Calculated properties

Cl-covered Si(001)-2×1, reaction SiCl2(g) + Cl* → SiCl3* (insertion in a surface bond) at a surface Si atom, 2.36 nm² cell / r2SCAN+rVV10 / TS distance between the two Si atoms that become bonded 2.74 Å / d(Si–Cl) at the TS (bond formed) 2.48 Å / R(Si-Cl) in the transition-state geometry, bond broken 2.23 Å / lower bound on the imaginary frequency of the transition state 93 1/cm